Computed values

monoclinic Rb₃FeS₃ in P2₁/c by DFT-HSE06 → clamped-ion dielectric permittivity ε(∞) 3.69, refraction index 1.92, optical birefringence 0.121, reflectance in the transparent region below the gap 0.100, α_el 23.4 Å³ per formula unit
α-SeO₂, temp. 300 K by r2SCAN+rVV10 → median speed of the phonons responsible for heat conduction along the hardest heat-flow direction 1.4 km s⁻¹, median lifetime of the phonons responsible for heat conduction along the hardest heat-flow direction 6.2 ps
orthorhombic MgHg₂Se₂S in Cmc2₁ by r2SCAN+rVV10 → phonon free energy at 50 K 25 meV/atom, phonon free energy at 100 K 17 meV/atom, phonon free energy at 200 K -11 meV/atom, phonon free energy at 298 K -50 meV/atom, phonon free energy at 600 K -212 meV/atom, phonon free energy at 1000 K -487 meV/atom
tetragonal FeVSbO₆ in P4₂nm, temp. 600 K by r2SCAN+U → κ_L,a 6.3 W/(m K), κ_L along b 6.3 W/(m K), lattice part of the thermal conductivity along c 7.2 W/(m K)